DFT results

| compound | space group | method | result |
|---|---|---|---|
| NaLiUF6 | P42nm | r²SCAN+U shifted to the HSE06 gap | E_onset (direct absorption, α = 1/μm) 6.15 eV; calculated offset of the absorption onset above the band gap 2.49 eV; E_onset (direct absorption, α = 10/μm) 6.72 eV; coefficient of direct absorption for 589 nm light 0.00 per μm; maximum theoretical PV efficiency for a 0.5-micrometer-thick absorber (direct absorption only) 0.1 % |
| Sc4ZrPt5 | P4/mmm | r²SCAN | volume 17.9 Å^3/atom |
| hexagonal Ti4C2SeS | P-6m2 | r²SCAN | real part of the dielectric constant at a wavelength of 633 nm 0.86; imaginary relative permittivity (2nk) at 633 nm 13 |
| WC-type zirconium monotelluride | - | r²SCAN | elastic modulus c11 137 GPa; elastic modulus c12 62.8 GPa; elastic modulus c13 80.8 GPa; elastic modulus c33 200 GPa; elastic modulus c44 103 GPa |